First-principles data

## (010) 180° DW in polar Pca21-phase Hf0.5Zr0.5O2, with the tetragonal pattern kept and the polar layers in register, cations ordered in planes that alternate along b
LDA on r2SCAN+rVV10 geometries results
remark: not checked against measurements; may be far too low, as this method favours a form midway through the step
energy barrier for collective wall migration by one step (O remains in its cation tetrahedron): 39.5 mJ/m²

## Ta diffusion along the coincidence interface of Rh(111) with Si-terminated 3C-SiC(111), matched at 4:3 surface cells, rotated by 30°, SiC strained by 0.7% and 0.7%
DFT-PBEsol results
remark: the same calculation in r2SCAN missed its lab check; an idealized interface
migration barrier of the Ta_Rh–V_Rh complex in the [-101] direction: 2.19 eV
migration barrier of the Ta_Rh–V_Rh complex in the [1-21] direction: 2.19 eV

## amorphous In-Ga oxide (In:Ga = 3:1), O atom (bonded to 3 In and 1 Ga; 2.56 Å from the defect) at interstitial H (charge -1; as H on metal; nearest metals In at 1.8 Å, In at 1.9 Å, In at 2.9 Å, In at 3.2 Å and In at 3.3 Å)
DFT-r2SCAN results
remark: such values missed their lab check; a learned potential made the glass; usually not the lowest form at this charge
nuclear quadrupole coupling constant C_Q of ¹⁷O: 2.77 MHz
asymmetry ηQ of the quadrupole coupling tensor: 0.47

## amorphous phase of GeSe2, reaction Ge-Se + HCl → Ge-Cl + H-Se of one molecule with one Ge-Se bond, breaking one 2.5 Å bond, chosen for its low saddle-point energy, between an attacked Ge with 3 Se ligands and a leaving Se linking 2 Ge at an angle of 93°
rev-vdW-DF2 on r2SCAN+rVV10 geometries results
remark: barely checked against measurements; a learned potential made the glass; probably about 0.2 eV too low, to judge by coupled cluster on molecules
ΔE‡ (relative to the separated gas molecule and glass): 0.14 eV
reaction barrier measured from the molecule's most stable state beside the bond: 0.57 eV

## CH3F on the Al/Cu-terminated η2-CuAl(001) surface, with a the longest and b the shortest cell axis
r2SCAN+rVV10//rev-vdW-DF2 results
remark: the same calculation in rev-vdW-DF2 missed its lab check on binding energies
harmonic free energy of adsorption at 10 Pa and 200 °C: 0.61 eV
harmonic free energy of adsorption at 10 Pa and 300 °C: 0.81 eV
harmonic free energy of adsorption at 10 Pa and 400 °C: 1.02 eV

## corundum-type gallium oxide, substitutional Rh impurity at the Ga site
r2SCAN with HSE06 band edges results
remark: a further charge may be stable
minimum stable charge q_min: 0.00 e

## N_O point defect close to the interface of amorphous HfO2 on amorphous InGaZn4O7, mixed Ga/Zn coordination (1 Ga, 3 Zn), 2.9 Å inside a-InGaZn4O7 from interface 2
TASK results
remark: one site in one model; the glass itself may hold the carrier; includes a wider rearrangement of the stack; not converged with the cell's size; its depth differs with its charge; the same calculation in HSE06 missed its lab check
(+5/+4) charge transition level above the a-InGaZn4O7 VBM: 0.11 eV
(+4/+3) charge transition level above the a-InGaZn4O7 VBM: 1.31 eV
(+3/-1) charge transition level above the a-InGaZn4O7 VBM: 1.27 eV

## Ge(110) with a monolayer of H (one on each outermost Ge atom), etch step Cl2(g) → Cl (on a further Ge) + Cl (on the site's own Ge and its neighbour Ge), with the surface's Ge-Ge and Ge-Ge (the named bond) parted (the first reaction of Cl2 near the Ge-Ge chain bond of (*Ge)(*GeH)2GeCl), periodic slab with a lateral area of 1.36 nm²
rev-vdW-DF2//r2SCAN+rVV10 results
remark: not checked against measurements
reactant adsorption energy (negative if bound): -0.30 eV
product energy minus the sum of the isolated reactant energies: -0.86 eV

## amorphous In-Ga-Zn-O (In:Ga:Zn = 2:3:1), O atom (bonded to 1 In, 1 Ga and 1 Zn at 1.84 to 2.06 Å), no defects, quench #4
HSE06 on r2SCAN geometries results
remark: such values missed their lab check; a learned potential made the glass
nuclear quadrupole coupling constant C_Q of ¹⁷O: 5.84 MHz

## amorphous In-Ga oxide (In:Ga = 2:1), O atom (bonded to 4 In; 3.20 Å from the defect) at interstitial H (charge +1; as a hydroxyl; nearest metals Ga at 2.6 Å, In at 2.7 Å, In at 2.8 Å, In at 2.8 Å and Ga at 3.1 Å)
HSE06 on r2SCAN geometries results
remark: such values missed their lab check; a learned potential made the glass; the sign means little, as η is near 1
nuclear quadrupole coupling constant C_Q of ¹⁷O: 2.57 MHz

## C on Si's site near the interface of SiO2 on Si3N4, 1.8 Å into the amorphous SiO2 from interface 2, at a site bonded to 1 N + 3 O
DFT-r2SCAN results
remark: one site in one model; includes a wider rearrangement of the stack; its depth differs with its charge; the same calculation in HSE06 missed its lab check
(0/-2) charge transition level above the a-Si3N4 VBM: 3.54 eV

## (110)Si/SiO2 structure, added O atom (bonded to 2 Si at 1.61 to 1.65 Å with an angle of 138°; 0.7 Å into the Si from the interface) at interstitial O (charge 0; 0.7 Å into the Si from the interface) in a stack
HSE06 ΔSCF results
remark: atoms' shifts narrowly missed their lab check; one small model of the interface; includes this model's interface dipole
oxygen 1s binding energy minus its average over the interior of the amorphous SiO2 lacking the defect: -1.52 eV

## BSG oxide with a 4:15 B-to-Si atomic ratio (simulation cell Si30B8O72), reaction Si-O + H2 → Si-H + H-O of one molecule with one Si-O bond, one typical bond, r = 1.63 Å, θ(Si–O–Si) = 124°, nearest neighbors of attacked Si: 4 O, of leaving O: 2 Si
PBE0-D3(BJ) on r2SCAN+rVV10 geometries results
remark: not checked against measurements; the glass is a bond-switching model
energy of the pre-reaction complex relative to the gas-phase molecule and the bare glass: -0.13 eV

## titanium nitride (Fm-3m, #225), open ledge along [11-2] on the (111) surface terminated by the Ti layer, not reconstructed, height of one monolayer
DFT-PBEsol results
remark: not checked against measurements; the unreconstructed terrace may be unstable against steps; fitted to a few narrow terraces
inverse-square step repulsion constant A (A/w² contribution to the step energy per length at separation w): 673 meV Å

## cubic boron nitride, substitutional Be impurity at the B site paired with a N vacancy, charge +1, spin 1/2, about C3v symmetry, nucleus: B with 4 N at 1.55 to 1.57 Å, 2.57 Å from the atom with the most spin, mean of 3 alike, the lower in isotropic coupling's size of 2 such
DFT-HSE06 results
remark: in a test radical the isotropic part was over 25% off the all-electron value
principal ¹¹B hyperfine coupling constant of smallest magnitude: 1.84 MHz
principal ¹¹B hyperfine coupling constant with the second-largest absolute value: 1.84 MHz
¹¹B hyperfine tensor eigenvalue of largest magnitude: 4.05 MHz
part of the ¹¹B hyperfine constant a_iso due to core-electron spin polarization: -0.16 MHz

## monoclinic HfO2 (P21/c), Mg on Hf's site next to a vacancy of O, on the O site with 3 Hf neighbours at a mean 2.08 Å, net spin 0 μB at charge 0 and 1 μB at charge -1, in a metastable form at charge 0
DFT-HSE06 results
remark: the host also self-traps holes; such energies were too low in their lab check
vertical emission energy for radiative hole capture at charge state -1: 3.21 eV
vertical excitation energy from the VBM to the defect level, initial charge state 0: 5.58 eV